First-principles data

Pd$_{6}$Y$_{2}$B [R$\bar{3}$m], (0001) face, 13.9 Å film by HSE12s => electronic density of states near the Fermi level (within about 0.2 eV) 0.419 states/eV per atom
Cu$_{3}$AuBa$_{2}$As$_{4}$ [C222], Zn replacing As (site 1 of 3), 1 in 12 by r2SCAN => ΔE$_{sub}$ 0.58 eV